First-principles data

Sn2Ge2Se3Te (#123), pressure: 2 GPa by LDA -> atomic volume 23.9 A^3/atom